Computed values

Calculations on gaseous WFCl (name: chlorofluorotungsten) with binary-encounter-Bethe (BEB) theory on G0W0 levels//ωB97X-D3(BJ) (remark: not checked against measurements; a ground state's spin is unsure) yield a total electron-impact ionization cross section at 50 eV of 9.61 Å², a total electron-impact ionization cross section at 70 eV of 10.0 Å², a total electron-impact ionization cross section at 100 eV of 9.75 Å², a total electron-impact ionization cross section at 200 eV of 7.81 Å², a total electron-impact ionization cross section at 500 eV of 4.65 Å² and a total electron-impact ionization cross section at 1000 eV of 2.84 Å².

Calculations on tin-doped ZrO₂ in the polar Pca2_1 phase, Sn on 6.25% of cation sites ((001) film, 0% biaxial strain, Zr₃₀Sn₂O₆₄ SQS cell, homogeneous polarization switching via Pbcm with O crossing the cation planes) with r2SCAN (remark: the same calculation in r2SCAN+rVV10 missed its lab check; real films switch at far lower fields) yield an intrinsic coercive field from the path's steepest slope (forward) of 14.4 MV/cm and an intrinsic coercive field from the path's steepest slope (backward) of 14.4 MV/cm.

With r2SCAN, we obtain for an O atom (bonded to 1 In, 1 Ga and 1 Zn; 2.99 Å from the defect) at an O vacancy with one H 2.7 Å away (charge -1; as H on metal; the missing O was bonded to 1 Ga and 2 Zn; the metals nearest to the vacant site are Ga at 1.4 Å, Zn at 1.8 Å, Ga at 2.9 Å, Zn at 3.4 Å and Ga at 3.7 Å) in amorphous InGaZnO4 of low density (5.53 g/cm³) (remark: not checked against measurements; a learned potential made the glass; metals trap two of the electrons, and in HSE06 such forms are almost never as stable as charge +1; without the cell's charged background, about 0.2 eV higher per unit of positive charge; with the core hole its sign may differ) an initial-state O 1s binding-energy shift (relative to its element's mean in the defect-free film) of -0.42 eV and an initial-state O 1s binding-energy shift (relative to the same atom without the defect) of 0.11 eV.

Calculations on an O atom (bonded to 2 In and 2 Zn; 3.81 Å from the defect) (the lower in shift of 2 such) at an O vacancy (charge +2; the missing O was bonded to 1 In, 1 Ga and 1 Zn; nearest metals Zn at 1.8 Å, Ga at 2.0 Å, In at 2.6 Å, In at 3.3 Å and In at 3.4 Å) in amorphous InGaZnO_x (In/Ga/Zn molar ratio 3/1/2) with r2SCAN (remark: not checked against measurements; a learned potential made the glass; the structure isn't a minimum in HSE06; without the cell's charged background, about 0.2 eV higher per unit of positive charge; with the core hole its sign may differ) yield an initial-state O 1s binding-energy shift (relative to its element's mean in the defect-free film) of -0.06 eV and an initial-state O 1s binding-energy shift (relative to the same atom without the defect) of -0.01 eV.

Calculations on Fe at the Cu/TiN coincidence phase boundary with (111) planes facing each other and Ti-terminated TiN (one solute atom per 0.66 nm², with TiN strained -2.4% and -2.4% to fit a 4:3 surface-cell match at 30° rotation) with r2SCAN (remark: not checked against measurements; an idealized interface, with no sites tried inside the TiN; the conductor would break within itself first) yield a free-surface segregation energy from a substitutional site in bulk Cu (negative if bound) (solute on the TiN fracture surface) of 0.21 eV.

Calculations on the reaction Si2H6(g) → SiH3* + SiH3* (dissociative adsorption; SiH3 goes to the Ga atom and SiH3 to the P atom) at the two atoms of one dimer (bare Ga and bare P) on clean GaP(001)-2×4 mixed-dimer model (2.36 nm² surface cell) with HSE06-D3(BJ)//r²SCAN+rVV10 (remark: r2SCAN+rVV10 missed its lab check on barriers; the path's product lies well above the lowest) yield an activation barrier (from the adsorbed state) of 0.95 eV, a transition-state energy (relative to the separated reactants) of 0.39 eV, a reverse barrier of 0.50 eV and an overall barrier (largest rise from any state to a later one) of 0.95 eV.

With ωB97M-V/SMD//B3LYP-D4, we obtain for the aqueous oxidation of the Si-H bond of SiH(SiH3)(OH)-H (a cluster model of silicon) by HO2⁻ (3 further explicit waters, etchant at 1 mol/L, multistep oxidation) (remark: this method missed its lab check) a Gibbs energy of the reactant complex relative to the separated reactants (25 °C) of -8.1 kJ/mol, a Gibbs energy of the first transition state relative to the separated reactants (Si-O forms, 25 °C) of 16.6 kJ/mol, a Gibbs energy of the intermediate relative to the separated reactants (adduct, 25 °C) of -6.1 kJ/mol and a Gibbs energy of the product complex relative to the separated reactants (25 °C) of -441.3 kJ/mol.

Calculations on a Zr atom (bonded to 2 H at 1.89 to 1.91 Å and 6 O at 2.06 to 2.42 Å; bonded to the added H; 1.5 Å into the orthorhombic Hf0.5Zr0.5O2 from the interface) at an O vacancy with added 2 H (charge 0; 0.9 Å into the orthorhombic Hf0.5Zr0.5O2 from the interface) in a stack of o-phase Hf₀.₅Zr₀.₅O₂(100) on an amorphous SiO₂ layer with r²SCAN ΔSCF on HSE06 geometries (remark: atoms' shifts narrowly missed their lab check; one small model of the interface; the alloy is an ordered stand-in) yield a core-level Zr 3d binding-energy shift (relative to the mean line inside the orthorhombic Hf0.5Zr0.5O2 without the defect) of -0.50 eV.

Calculations on a W atom (bonded to 6 F) of intact adsorbed WF6 on bare (110)-oriented tungsten surface (at a coverage of 0.88/nm²) with PBEsol ΔSCF on r²SCAN+rVV10 geometries (remark: not checked against measurements; at best metastable, as a reacted form is lower; less sure for a transition metal in a compound) yield a core-level W 4f7/2 binding-energy shift (relative to W bonded to 6 F in gaseous WF6, after adding the adsorbate-free surface's work function) of -6.33 eV.

Calculations on an F atom (bonded to Cl; F-Cl 1.66 Å) of intact adsorbed ClF3 on fluorinated monoclinic HfO₂(001) with 7.6 × 10¹⁴ bridging F atoms/cm² (at a coverage of 0.95/nm²) with r²SCAN ΔSCF on r²SCAN+rVV10 geometries (remark: its lab check passed, but had no case like this; one of several forms of this termination; the surface is metastable, as it has a lower form; at best metastable, as a reacted form is lower; less sure, as electrons probably drifted into a level that the hole pulls down) yield a core-level F 1s binding energy (from the vacuum level of the adsorbate-free surface, calibrated to one measured line) of 692.81 eV.

With r2SCAN, we obtain for interstitial H in amorphous In2O3 (in cells of 150 atoms) (150-atom sample no. 5) (remark: a learned potential made the glass; not checked against measurements) a mean energy over all O sites, relative to the most stable form found (charge +1) of 0.82 eV and a standard deviation of the energy over all O sites (charge +1) of 0.35 eV.

With CCSD(T)//ωB97X-D3(BJ), we obtain for the gas-phase ion-pair formation e⁻ + RuCp2 → RuCp⁺ + Cp⁻ + e⁻ (remark: not checked against measurements) a thermochemical threshold energy at 0 K of 10.11 eV.

With RPBE//r²SCAN+rVV10, we obtain for the reaction (O)2SiH(NMe2)* + H2O → (O)2SiH(OH)* + HNMe2 (co-reactant's ligand exchange; following O-H* + SiH(NMe2)3 → O-SiH(NMe2)2* + HNMe2 and then O-H* + O-SiH(NMe2)2* → (O)2SiH(NMe2)* + HNMe2; the grafted Si is bonded to two O of the surface) on OH-terminated amorphous SiO₂ (4.1 OH nm⁻²) (1.45 nm² surface cell) (remark: not checked against measurements; one patch of a glass that a learned potential made) an adsorption energy before reaction (negative if bound) of -0.08 eV, a reaction energy (from the separated reactants to the separated products) of -0.29 eV, a reaction energy (from the separated reactants to the separated products, at the best site found) of -0.21 eV, a reaction energy (from the separated reactants to the adsorbed products, before desorption) of -0.66 eV and a desorption energy of the gaseous product of 0.37 eV.

With r²SCAN with semicore states, we obtain for a Ga atom (bonded to 5 O at 1.86 to 1.99 Å) in non-crystalline In-Ga oxide of metal composition In:Ga = 2:1 (quenched sample no. 4, free of defects) (remark: such values missed their lab check; a learned potential made the glass) a quadrupole coupling C_Q of ⁷¹Ga of 11.1 MHz.

With optB88-vdW//rev-vdW-DF2, we obtain for the reaction Si2Cl6* → 2 SiCl3* on Co/Si-terminated CoSi(100) precovered with 0.6 iPr-dad per nm² (1.56 nm² cell, iPr-dad: 1,4-diisopropyl-1,4-diazabutadiene) (remark: the same calculation in rev-vdW-DF2 missed its lab check on clean surfaces' barriers; an adsorbed state may be short-lived; the saddle is mainly another motion than the bond's breaking; further bonds break past the saddle) an activation barrier from the adsorbed reactant of 0.21 eV.

With PBEsol ΔSCF on r²SCAN+rVV10 geometries, we obtain for a Cl atom (bonded to Ir of the surface) of reacted GaCl3 (split into Cl2Ga (on Ir) and Cl (on Ir)) on O-covered Ir(111) (0.25 ML, fcc sites, 2×2) (at a coverage of 0.98/nm²) (remark: its lab check passed, but had no case like this; other products may be lower) a core-level Cl 2p3/2 binding energy (from the Fermi level, calibrated to one measured line) of 197.02 eV.